With r2SCAN with HSE06 band edges, we obtain for a ZrNi contact to Ge(111) (remark: this method failed its lab check) an electron injection barrier of 0.39 eV and a hole injection barrier of 0.26 eV.

With r2SCAN+rVV10, we obtain for orthorhombic Ni3B(001) with a bcc Ta(100) overlayer a work of separation of 5.45 J m⁻², a minimum distance across the interface d_min of 2.28 angstrom and a junction contact potential of -1.32 eV.

Calculations on TiO2-ended BaTiO3(001) with a Rh(001) overlayer with r2SCAN+rVV10 with HSE06 band edges yield an electron injection barrier of 0.39 eV.

Calculations on BeAl2O4(100) with a Cr(110) overlayer with r2SCAN+rVV10 with HSE06 band edges yield an electron injection barrier of 4.32 eV.

Calculations on the interface between P0.6Ta0.4O2.5 and GaN with DFT-r2SCAN (remark: a learned potential made the glass) yield a gate insulator density ρ_ins of 4.004 g/cc and a high-frequency dielectric constant of the insulator of 2.794.

With r2SCAN+rVV10, we obtain for Fm-3m Ir2P(100) on P4/mmm CoPt(001) a work of separation of 6.18 J m⁻², a minimum distance across the interface d_min of 2.56 angstrom and a junction contact potential of 0.70 eV.

Calculations on bcc W(110) with an orthorhombic CaZrO3(100) overlayer with r2SCAN+rVV10 (remark: this method missed its lab check) yield a static dielectric constant κ of the film's parent bulk crystal perpendicular to the interface of 28.4 and a high-frequency relative permittivity ε_∞ of the film's bulk crystal along the interface normal of 4.32.

Calculations on tetragonal Cu2ZnGeS4(001) with a rock-salt NaI(100) overlayer with r2SCAN+rVV10 yield a work of separation of 0.29 J m⁻², a minimum distance across the interface d_min of 2.66 angstrom and an interface dipole potential step ΔV of -0.60 eV.

With r2SCAN+rVV10, we obtain for monoclinic Ta2O5(100) with an orthorhombic CrB(010) overlayer (remark: this method failed a lab check: work of separation) a work of separation of 2.92 J m⁻².

With r2SCAN+rVV10, we obtain for Pmmn TaNi3(010) on P4/nmm TaMoN(001) a work of separation of 3.80 J m⁻², a minimum distance across the interface d_min of 1.97 angstrom and a junction contact potential of 1.12 eV.

With r2SCAN+rVV10, we obtain for cubic GaAs(110) with a rhombohedral Bi(0001) overlayer a minimum distance across the interface d_min of 2.96 angstrom and an interface dipole potential step ΔV of -0.40 eV.

With r2SCAN with HSE06 band edges, we obtain for Pd3Zr on ZrO2 (remark: a learned potential made the glass; doubtful) a hole injection barrier of 3.715 eV.

Calculations on SrMoO4(001) with a Mo(110) overlayer with r2SCAN+rVV10 (remark: this method failed a lab check: a work of adhesion's change between two substrates) yield a work of separation of 1.63 J m⁻², a work of adhesion (capped at twice the metal surface energy) of 1.63 J m⁻² and a θ_c of 121 degrees.

Calculations on P-3m1 Ti2O(10-10) on Cmce FeSi2(201) with r2SCAN+rVV10 (remark: this method failed a lab check: work of separation) yield a work of separation of 4.77 J m⁻².

With r2SCAN+rVV10, we obtain for monoclinic Lu2SiO5(11-1) with a tetragonal PaAs2(101) overlayer (remark: this method failed a lab check: work of separation) a work of separation of 1.35 J m⁻².

Calculations on the interface between Tb0.6Si0.4O1.7 and GaN with DFT-r2SCAN (remark: a learned potential made the glass) yield a gate insulator density ρ_ins of 5.755 g/cc and a high-frequency dielectric constant of the insulator of 3.105.

With r2SCAN+rVV10, we obtain for tetragonal BaTiO3(100) with a cubic VN(100) overlayer (remark: this method failed a lab check: work of separation) a work of separation of 2.69 J m⁻².

With r2SCAN with hybrid band edges, we obtain for the interface between Hf2La2O7 and Ge(001) (remark: a learned potential made the glass; this method failed its lab check) a hole barrier height of 2.43 eV and an IPE threshold of 3.30 eV.

Calculations on Zr3W on Al2O3 with DFT-r2SCAN (remark: a learned potential made the glass) yield a vacuum work function of the separated metal slab of 3.341 eV and a work of adhesion W_ad for rigid separation of 3.742 J m⁻².

Calculations on bcc Mo(110) with an α-Ti2Se(010) overlayer with r2SCAN+rVV10 yield a work of separation of 3.80 J m⁻², a minimum distance across the interface d_min of 2.45 angstrom and a junction contact potential of -0.97 eV.

With DFT-r2SCAN, we obtain for largely disordered Cd3Pd on HfO2, with 2 O/nm² at the interface (remark: a learned potential made the glass) a vacuum work function of the separated metal slab of 4.977 eV and a work of adhesion W_ad for rigid separation of 2.114 J m⁻².

Calculations on the interface between Ga0.8Al0.2O1.5 and 4H-SiC with dielectric-dependent PBE0 (remark: a learned potential made the glass) yield a calculated energy gap of the insulator of 5.012 eV.

Calculations on Pa-3 CuS2(100) on I4/mmm K2MgH4(001) with r2SCAN+rVV10 (remark: this method failed a lab check: work of separation) yield a work of separation of 0.32 J m⁻².

With r2SCAN+rVV10, we obtain for Zr-ended SrZrO3(101) with a CoAl(110) overlayer (remark: this method failed a lab check: a work of adhesion's change between two substrates) a work of separation of 1.68 J m⁻², a work of adhesion (capped at twice the metal surface energy) of 1.68 J m⁻² and a θ_c of 112 degrees.